Calculated properties

crystal, symmetry, functional, result
FeAu2InO6, C2/c, r²SCAN+U, elastic modulus c46 35.4 GPa
BaMgPdSn2, "P4/nmm, no. 129", r²SCAN, elastic modulus c11 98.6 GPa; elastic modulus c12 24.3 GPa; elastic modulus c13 42.9 GPa; elastic modulus c33 86.8 GPa; elastic modulus c44 36.2 GPa; elastic modulus c66 25.5 GPa
Mn2Ti3S8, "C2/m, no. 12", r²SCAN, elastic modulus c44 44.0 GPa; elastic modulus c55 23.0 GPa; elastic modulus c66 26.8 GPa; elastic modulus c15 22.7 GPa; elastic modulus c25 2.6 GPa; elastic modulus c35 20.0 GPa
SrBiAuTe3, "P2_1/m, no. 11", r²SCAN+rVV10, elastic modulus c44 15.8 GPa; elastic modulus c55 15.6 GPa; elastic modulus c66 32.8 GPa; elastic modulus c15 -3.1 GPa; elastic modulus c25 -1.6 GPa; elastic modulus c35 -0.2 GPa
reedmergnerite (NaSi3BO8), -, r²SCAN, elastic modulus c24 -33.7 GPa; elastic modulus c25 6.2 GPa; elastic modulus c26 -12.8 GPa; elastic modulus c34 -21.7 GPa; elastic modulus c35 6.5 GPa; elastic modulus c36 6.0 GPa
Mn2CoInC, "P4/mmm, no. 123", r²SCAN, elastic modulus c11 273 GPa; elastic modulus c12 69.1 GPa; elastic modulus c13 96.6 GPa; elastic modulus c33 272 GPa; elastic modulus c44 76.1 GPa; elastic modulus c66 70.3 GPa
Co4Si5, P21/m, r²SCAN, elastic modulus c46 -5.4 GPa
La2Ag2Zn, "C2/m, no. 12", r²SCAN, elastic modulus c11 60.7 GPa; elastic modulus c12 46.8 GPa; elastic modulus c13 44.3 GPa; elastic modulus c22 83.7 GPa; elastic modulus c23 49.3 GPa; elastic modulus c33 65.7 GPa
Sc2Nb3Ge3, "Amm2, no. 38", r²SCAN, elastic modulus c44 70.7 GPa; elastic modulus c55 69.5 GPa; elastic modulus c66 68.8 GPa
AgIn4Sn4, "I-42m, no. 121", r²SCAN, elastic modulus c11 60.0 GPa; elastic modulus c12 52.7 GPa; elastic modulus c13 38.1 GPa; elastic modulus c33 76.0 GPa; elastic modulus c44 7.6 GPa; elastic modulus c66 12.3 GPa
Sr2Mg2Bi3, "C2/m, no. 12", r²SCAN+rVV10, elastic modulus c44 28.7 GPa; elastic modulus c55 25.3 GPa; elastic modulus c66 17.3 GPa; elastic modulus c15 -6.7 GPa; elastic modulus c25 3.0 GPa; elastic modulus c35 -3.4 GPa
Zr2Co2Sn, "Cmmm, no. 65", r²SCAN, elastic modulus c11 175 GPa; elastic modulus c12 81.8 GPa; elastic modulus c13 98.3 GPa; elastic modulus c22 243 GPa; elastic modulus c23 67.8 GPa; elastic modulus c33 185 GPa
Sc4PtCu3, R-3m, r²SCAN, elastic modulus c11 171 GPa; elastic modulus c12 79.4 GPa; elastic modulus c13 73.8 GPa; elastic modulus c33 175 GPa; elastic modulus c44 41.0 GPa; elastic modulus c14 -7.5 GPa
Mn3Ti3Sn2O16, "Cm, no. 8", r²SCAN+U, elastic modulus c44 44.2 GPa; elastic modulus c55 51.4 GPa; elastic modulus c66 84.9 GPa; elastic modulus c15 -1.5 GPa; elastic modulus c25 -4.4 GPa; elastic modulus c35 -2.3 GPa
Sr5Cr2N6, C2/c, r²SCAN, elastic modulus c44 47.1 GPa; elastic modulus c55 45.2 GPa; elastic modulus c66 40.2 GPa; elastic modulus c15 -2.9 GPa; elastic modulus c25 -4.5 GPa; elastic modulus c35 -15.5 GPa
Sc6MnCu5, "Immm, no. 71", r²SCAN, elastic modulus c44 42.1 GPa; elastic modulus c55 30.7 GPa; elastic modulus c66 52.6 GPa
CdV2(P2O7)2, "P-1, no. 2", r²SCAN+U, elastic modulus c44 44.4 GPa; elastic modulus c55 75.4 GPa; elastic modulus c66 42.1 GPa; elastic modulus c14 5.5 GPa; elastic modulus c15 -34.8 GPa; elastic modulus c16 8.8 GPa
ScMgIn2, "P4/mmm, no. 123", r²SCAN, elastic modulus c11 119 GPa; elastic modulus c12 29.0 GPa; elastic modulus c13 40.6 GPa; elastic modulus c33 123 GPa; elastic modulus c44 47.7 GPa; elastic modulus c66 53.3 GPa
CuCoTeO6, Pc, r²SCAN+U, elastic modulus c11 253 GPa; elastic modulus c12 178 GPa; elastic modulus c13 122 GPa; elastic modulus c22 257 GPa; elastic modulus c23 128 GPa; elastic modulus c33 456 GPa
DyNiZn, "P-62m, no. 189", r²SCAN, elastic modulus c11 135 GPa; elastic modulus c12 71.7 GPa; elastic modulus c13 81.8 GPa; elastic modulus c33 127 GPa; elastic modulus c44 40.7 GPa
C28H26Si2, "P-1, no. 2", r²SCAN+rVV10, elastic modulus c24 0.5 GPa; elastic modulus c25 0.8 GPa; elastic modulus c26 -0.7 GPa; elastic modulus c34 2.0 GPa; elastic modulus c35 0.8 GPa; elastic modulus c36 2.0 GPa
MgNiAl4, "Cmcm, no. 63", r²SCAN, elastic modulus c11 136 GPa; elastic modulus c12 48.3 GPa; elastic modulus c13 77.4 GPa; elastic modulus c22 182 GPa; elastic modulus c23 70.2 GPa; elastic modulus c33 119 GPa
AgGa4Al7, "P-3m1, no. 164", r²SCAN, elastic modulus c11 116 GPa; elastic modulus c12 61.7 GPa; elastic modulus c13 68.5 GPa; elastic modulus c33 110 GPa; elastic modulus c44 16.3 GPa; elastic modulus c14 1.3 GPa
La2Au2Zn3, "C2/m, no. 12", r²SCAN, elastic modulus c44 23.0 GPa; elastic modulus c55 17.4 GPa; elastic modulus c66 27.4 GPa; elastic modulus c15 3.0 GPa; elastic modulus c25 -18.1 GPa; elastic modulus c35 -4.8 GPa